Computed values

Q: What does PBEsol on rescaled r²SCAN geometries give for F trapped at a vacancy of Ta in Ta2N (P-31m) (remark: not checked against measurements)?
A: The log₁₀ cv for 50% F trapping at 100 °C (cv in vacancies per host atom) is -36.3, the log₁₀ cv for 50% F trapping at 400 °C (cv in vacancies per host atom) is -20.4 and the log₁₀ cv for 50% F trapping at 800 °C (cv in vacancies per host atom) is -13.0.

Task: estimate the RPBE on rescaled r²SCAN geometries result for the bound F–vacancy pair, with the vacancy on the Ti site, in cubic TiN (titanium nitride) (Fm-3m, #225) (remark: not checked against measurements).
Answer: log₁₀ cv for 50% F trapping at 100 °C (cv in vacancies per host atom) -25.8, log₁₀ cv for 50% F trapping at 400 °C (cv in vacancies per host atom) -14.9 and log₁₀ cv for 50% F trapping at 800 °C (cv in vacancies per host atom) -9.8

Task: estimate the PBEsol on rescaled r²SCAN geometries result for F trapped at a vacancy of Si in TiSi2 (Cmcm) (the lowest of the inequivalent Si sites) (remark: not checked against measurements).
Answer: log₁₀ cv for 50% F trapping at 100 °C (cv in vacancies per host atom) -34.4, log₁₀ cv for 50% F trapping at 400 °C (cv in vacancies per host atom) -19.3 and log₁₀ cv for 50% F trapping at 800 °C (cv in vacancies per host atom) -12.3

Q: What does PBEsol on rescaled r²SCAN geometries give for F trapped at a vacancy of Ta in TaN (P-62m) (the lowest of the inequivalent Ta sites) (remark: not checked against measurements)?
A: The log₁₀ cv for 50% F trapping at 100 °C (cv in vacancies per host atom) is -26.5, the log₁₀ cv for 50% F trapping at 400 °C (cv in vacancies per host atom) is -15.1 and the log₁₀ cv for 50% F trapping at 800 °C (cv in vacancies per host atom) is -9.8.

Task: estimate the r2SCAN result for the bound F–vacancy pair, with the vacancy on the Ru site, in cubic RuSi (ruthenium silicide) (Pm-3m, #221) (remark: not checked against measurements).
Answer: log₁₀ cv for 50% F trapping at 100 °C (cv in vacancies per host atom) -38.1, log₁₀ cv for 50% F trapping at 400 °C (cv in vacancies per host atom) -21.8 and log₁₀ cv for 50% F trapping at 800 °C (cv in vacancies per host atom) -14.2

Q: What does PBEsol on rescaled r²SCAN geometries give for the bound F–vacancy pair, with the vacancy on the Ti site, in tetragonal Ti-Al compound TiAl (P4/mmm, #123) (remark: not checked against measurements; run without spin, though r2SCAN would give the crystal moments)?
A: The log₁₀ cv for 50% F trapping at 100 °C (cv in vacancies per host atom) is -16.6, the log₁₀ cv for 50% F trapping at 400 °C (cv in vacancies per host atom) is -9.7 and the log₁₀ cv for 50% F trapping at 800 °C (cv in vacancies per host atom) is -6.5.

Task: estimate the r2SCAN result for the bound F–vacancy pair, with the vacancy on the Ta site, in cubic TaC (tantalum carbide) (Fm-3m, #225) (remark: not checked against measurements).
Answer: log₁₀ cv for 50% F trapping at 100 °C (cv in vacancies per host atom) -38.9, log₁₀ cv for 50% F trapping at 400 °C (cv in vacancies per host atom) -21.9 and log₁₀ cv for 50% F trapping at 800 °C (cv in vacancies per host atom) -14.0

Task: estimate the RPBE on rescaled r²SCAN geometries result for the bound F–vacancy pair, with the vacancy on the Si site, in cubic CoSi (cobalt silicide) (P213, #198) (remark: not checked against measurements).
Answer: log₁₀ cv for 50% F trapping at 100 °C (cv in vacancies per host atom) -43.3, log₁₀ cv for 50% F trapping at 400 °C (cv in vacancies per host atom) -24.3 and log₁₀ cv for 50% F trapping at 800 °C (cv in vacancies per host atom) -15.5

Q: What does PBEsol on rescaled r²SCAN geometries give for the bound F–vacancy pair, with the vacancy on the Nb site, in tetragonal Nb-Al compound NbAl3 (I4/mmm, #139) (remark: not checked against measurements)?
A: The log₁₀ cv for 50% F trapping at 100 °C (cv in vacancies per host atom) is -33.5, the log₁₀ cv for 50% F trapping at 400 °C (cv in vacancies per host atom) is -19.1 and the log₁₀ cv for 50% F trapping at 800 °C (cv in vacancies per host atom) is -12.4.

Task: estimate the PBEsol on rescaled r²SCAN geometries result for the bound F–vacancy pair, with the vacancy on the Ni site, in cubic Ni-Al compound Ni3Al (Pm-3m, #221) (remark: not checked against measurements; run without spin, though r2SCAN would give the crystal moments).
Answer: log₁₀ cv for 50% F trapping at 100 °C (cv in vacancies per host atom) -36.0, log₁₀ cv for 50% F trapping at 400 °C (cv in vacancies per host atom) -20.6 and log₁₀ cv for 50% F trapping at 800 °C (cv in vacancies per host atom) -13.5

Task: estimate the r²SCAN+rVV10 on rescaled r²SCAN geometries result for F trapped at a vacancy of Ru in Ru2Al3 (I4/mmm) (remark: not checked against measurements).
Answer: log₁₀ cv for 50% F trapping at 100 °C (cv in vacancies per host atom) -43.0, log₁₀ cv for 50% F trapping at 400 °C (cv in vacancies per host atom) -23.9 and log₁₀ cv for 50% F trapping at 800 °C (cv in vacancies per host atom) -15.0

Q: What does r²SCAN+rVV10 on rescaled r²SCAN geometries give for the bound F–vacancy pair, with the vacancy on the Ti site, in tetragonal Ti-Al compound TiAl3 (I4/mmm, #139) (remark: not checked against measurements)?
A: The log₁₀ cv for 50% F trapping at 100 °C (cv in vacancies per host atom) is -23.2, the log₁₀ cv for 50% F trapping at 400 °C (cv in vacancies per host atom) is -13.4 and the log₁₀ cv for 50% F trapping at 800 °C (cv in vacancies per host atom) is -8.8.